MACE-MPA-0 (machine-learned potential) gives AgCd2AlO4 [I-42m] a Hill-averaged shear modulus GH of 23.58 GPa, an aggregate Young's modulus Y (VRH) of 65.32 GPa, an elastic constant C11 of 122.7 GPa, an elastic constant C12 of 91.88 GPa, an elastic constant C13 of 84.14 GPa and an elastic constant C33 of 100.3 GPa. HISS predicts that the Sn₄NiPd (101) surface [P4/mmm, no. 123] (film thickness 3.7 Å) (remark: doubtful) has a DOS near EF (about ±0.2 eV) of 0.497 states/eV per atom. HSE06 predicts that a substitutional As impurity at the Ge site (As_Ge) (site 1 of 2) in SnGe₂Si₁₃ [P-42m, no. 111] (1-in-4 replacement) has a calculated largest Eg near the Fermi energy of 0.781 eV and a calculated HOMO-LUMO gap of 0.000 eV. PET-OMat-S (machine-learned potential) gives the (110) surface of ScHfP2 [I41/amd] (5.5 Å film) a specific surface energy of 1.62 J m⁻². r²SCAN+rVV10 gives the Co₃Fe₄ (0001) surface [R-3m, no. 166] (film thickness 11.3 Å) a net spin moment of 2.44 μB per atom. HSE06 gives Pd substituting for Ni in Zr2Pt3NiSi4 [P-4m2] (1 in 4) a substitution energy E_sub of -0.03 eV. r2SCAN predicts that Sc2AlP3 [C222] has a formation energy from the elements of -0.96 eV per atom. PBEsol gives the SrBaTe₂ (11-20) surface [R3m, no. 160] (film thickness 4.7 Å) an E_vac − E_CBM of 2.30 eV.